crystal  space group  system  functional  cell efficiency in sunlight [%]  open-circuit voltage in sunlight [V]  short-circuit current per watt in sunlight [mA/W]  fill factor in sunlight [%]
silver zinc indium selenide AgZn₂InSe₄  Pmn2₁  light: sun, lifetime: 1, gap: HSE06, bands: semilocal  a photovoltaic cell's simulation (drift-diffusion, with HSE06's gap and AMSET on r2SCAN's bands)  18.4  0.89  261  79